DFT results

Q: What does harmonic transition-state theory on optB88-vdW//rev-vdW-DF2 give for the reaction Co(EtCp)* → Co(cyclo[C(CHCH3)CHCHCHCH])* + H* on Co/Si-terminated CoSi2(110) (remark: the same calculation in rev-vdW-DF2 missed its lab check on barriers)?
A: The log10 of the forward rate constant in s⁻¹ at 200 °C is 4.9, the log10 of the forward rate constant in s⁻¹ at 300 °C is 6.2 and the log10 of the forward rate constant in s⁻¹ at 400 °C is 7.1.